Computed values

Within r2SCAN+rVV10, adsorbed O3 on a hydroxylated α-Al2O3(0001) slab with 5.1 terminal OH and 5.1 bridging OH per square nanometre (coverage 0.73 per nm², intact) (remark: a bond of the surface opens) is found to have a shortest bond from adsorbate O to surface Al of 1.98 Å and a largest change in O-O bond length on adsorption of 0.110 Å.